DFT results

We ran r2SCAN+U on Ba2Fe4Cr2O11 in #146 and found that its net spin moment is 0.00 Bohr magnetons per atom.

When La3IrSi in #26 is calculated with DFT-PBE, the net spin moment is 0.00 Bohr magnetons per atom.

When Sc2MgBe in #225 is calculated with DFT-r2SCAN, the net spin moment is 0.00 Bohr magnetons per atom.

When BaLa2ZnO5 in #140 is calculated with DFT-r2SCAN, the net spin moment is 0.00 Bohr magnetons per atom.

We ran DFT-r2SCAN on Fe2NiPd in #123 and found that its net spin moment is 1.75 Bohr magnetons per atom.

We ran DFT-r2SCAN on Na2CuSbS4 in #121 and found that its net spin moment is 0.00 Bohr magnetons per atom.

When Na3AgS2 in #167 is calculated with DFT-r2SCAN, the net spin moment is 0.00 Bohr magnetons per atom.

We ran DFT-r2SCAN on Ba3Tm4O9 in R32 (remark: 4f moments left out) and found that its net spin moment is 0.00 Bohr magnetons per atom.